First-principles data

formula  symmetry  system  functional  remark  result
intermetallic RuPtNi2Al4  P4mm, tetragonal  neutral vacant Ru site (Va_Ru), supercell of 32 atoms  r2SCAN+rVV10  -  density of electronic states g(E) within roughly 0.4 eV on either side of the Fermi level 0.388 states/eV per atom
L12 Ni3Ge (311) surface  Pm-3m, cubic  t_film = 6.4 Å  HSE06 hybrid DFT  -  density of electronic states g(E) within roughly 0.2 eV on either side of the Fermi level 0.474 states/eV per atom
intermetallic TaVMoRu  P4mm, tetragonal  Ti dopant on a Mo site (Ti_Mo), 1/8 substitution  r2SCAN meta-GGA  -  lattice parameter a 3.107 angstrom; c 6.240 angstrom; average distance from the impurity site to the 14 nearest atoms 2.882 angstrom; atomic volume change ΔΩ/Ω_0 0.076 %
intermetallic PdAu2In  P4/mmm, tetragonal  -  SG4  -  density of electronic states g(E) within roughly 0.4 eV on either side of the Fermi level 0.412 states/eV per atom
Ba3 F3 N1  P21/m, monoclinic  P dopant on a N site (P_N), 1/4 substitution  MS1  doubtful: it includes the strain energy of another functional's geometry  substitutional energy -0.77 eV
zirconium tantalum carbide Zr3Ta2C5  C2/m, monoclinic  (100) facet, t_film = 14.0 Å  r2SCAN meta-GGA  -  surface formation energy 4.24 J/m2
Ba2AlInSn2H2  Pm  -  HSE06 hybrid DFT  -  theoretical density 5.338 g/cm3; average nearest-neighbor distance ⟨d_NN⟩ 2.281 angstrom; mean shortest distance from In to any other atom 1.945 angstrom; mean shortest distance from Al to any other atom 1.718 angstrom
intermetallic Mg2ZrRh  F-43m, cubic  neutral vacant Rh site (Va_Rh), supercell of 32 atoms  PBEsol+DMFT  -  largest lasting magnetic moment of any d shell in the paramagnetic regime 0.066 Bohr magnetons; largest equal-time local magnetic moment of any d shell 1.157 Bohr magnetons